In3GaAs2NSb (Cm) by r2SCAN (remark: doubtful: the cell and its end members may not have kept one structure) => alloy formation enthalpy from the Cm parent compounds In3GaAs3Sb and In3GaN3Sb 136.5 meV atom⁻¹
In3GaAsN2Sb (Cm) by AM05 (remark: doubtful: it includes the strain energy of another functional's geometry) => alloy formation enthalpy from the Cm parent compounds In3GaAs3Sb and In3GaN3Sb -8.266 meV atom⁻¹